DFT results

Zr2Ag3 (space group P4/nmm) was studied in DFT-r2SCAN, where its bandwidth of hyperbolic dispersion equals 0.00 eV and its mean imaginary dielectric constant ε₂ due to interband transitions at wavelengths of 800 to 2500 nm equals 28. Within DFT-r2SCAN, TmNi₄P₂ (space group P4₂/mnm, no. 136) is found to have a bandwidth of hyperbolic dispersion of 0.00 eV and a mean imaginary dielectric constant ε₂ due to interband transitions at wavelengths of 800 to 2500 nm of 41. Within DFT-r2SCAN, dhcp aluminum (space group P6₃/mmc, no. 194) is found to have a bandwidth of hyperbolic dispersion of 0.00 eV and a mean imaginary dielectric constant ε₂ due to interband transitions at wavelengths of 800 to 2500 nm of 98. Within DFT-r2SCAN, LaCuAuSi₂ (space group I-4m2, no. 119) is found to have a bandwidth of hyperbolic dispersion of 0.00 eV and a mean imaginary dielectric constant ε₂ due to interband transitions at wavelengths of 800 to 2500 nm of 22. Within DFT-r2SCAN, Ca2Ni3Ge (space group R-3m) is found to have a bandwidth of hyperbolic dispersion of 0.00 eV and a mean imaginary dielectric constant ε₂ due to interband transitions at wavelengths of 800 to 2500 nm of 46. LaYPd₅Ge₂ (space group P4/mmm, no. 123) was studied in DFT-r2SCAN, where its bandwidth of hyperbolic dispersion equals 0.00 eV and its mean imaginary dielectric constant ε₂ due to interband transitions at wavelengths of 800 to 2500 nm equals 33. CaZn₄Ga₃ (space group P4/mmm, no. 123) was studied in DFT-r2SCAN, where its bandwidth of hyperbolic dispersion equals 0.00 eV and its mean imaginary dielectric constant ε₂ due to interband transitions at wavelengths of 800 to 2500 nm equals 33. Within DFT-r2SCAN, MgZn₂In (space group Amm2, no. 38) is found to have a bandwidth of hyperbolic dispersion of 0.00 eV and a mean imaginary dielectric constant ε₂ due to interband transitions at wavelengths of 800 to 2500 nm of 47. La₄RuZn₂ (space group C2/m, no. 12) was studied in DFT-r2SCAN, where its bandwidth of hyperbolic dispersion equals 0.00 eV and its mean imaginary dielectric constant ε₂ due to interband transitions at wavelengths of 800 to 2500 nm equals 46. Within DFT-r2SCAN, LaNi2Au (space group Pmma) is found to have a bandwidth of hyperbolic dispersion of 0.00 eV and a mean imaginary dielectric constant ε₂ due to interband transitions at wavelengths of 800 to 2500 nm of 40. ZrTa₄Mo₅ (space group P4/mmm, no. 123) was studied in DFT-r2SCAN, where its bandwidth of hyperbolic dispersion equals 0.00 eV and its mean imaginary dielectric constant ε₂ due to interband transitions at wavelengths of 800 to 2500 nm equals 35. RhPdZnGa (space group P4mm, no. 99) was studied in DFT-r2SCAN, where its bandwidth of hyperbolic dispersion equals 0.00 eV and its mean imaginary dielectric constant ε₂ due to interband transitions at wavelengths of 800 to 2500 nm equals 23. Within DFT-r2SCAN, Mg₈InGa₂ (space group P-1, no. 2) is found to have a bandwidth of hyperbolic dispersion of 0.00 eV and a mean imaginary dielectric constant ε₂ due to interband transitions at wavelengths of 800 to 2500 nm of 77. Within DFT-r2SCAN, Pd7SbP2 (space group I4/mmm) is found to have a bandwidth of hyperbolic dispersion of 0.00 eV and a mean imaginary dielectric constant ε₂ due to interband transitions at wavelengths of 800 to 2500 nm of 40. PtTe₅ (space group Cmmm, no. 65) was studied in r2SCAN+rVV10, where its bandwidth of hyperbolic dispersion equals 0.77 eV and its mean imaginary dielectric constant ε₂ due to interband transitions at wavelengths of 800 to 2500 nm equals 25. Within DFT-r2SCAN, Zn5Al4 (space group I4/mmm) is found to have a bandwidth of hyperbolic dispersion of 0.00 eV and a mean imaginary dielectric constant ε₂ due to interband transitions at wavelengths of 800 to 2500 nm of 19.